Calculated properties

trigonal Na₂RhO₂F (P3̄m1) by optB88-vdW → volume 11.5 Å³/atom
triclinic Ba₃As₅PN₈O₆ (P1) by SevenNet-0 (machine-learned potential) → volume 15.4 Å³/atom
orthorhombic ZrTi₂Pd₃Zn₆ (Imm2) by HSE06 → volume 15.2 Å³/atom
orthorhombic B₄AlSb₃As₂ (Imm2), +1.5% uniaxial strain along [001] by PET-MAD-S 1.6 (machine-learned potential) → volume 18.1 Å³/atom